Computed values

AlSb [F-43m], (110) surface, against: ZnTe | band alignment (HSE06, as a correction to r2SCAN+rVV10) | barrier height for electron injection from ZnTe (HSE06) -0.15 eV | HSE06 valence band offset (hole barrier) from ZnTe -0.47 eV | barrier height min(Φ<sub>e</sub>, Φ<sub>h</sub>) from ZnTe at the HSE06 level -0.47 eV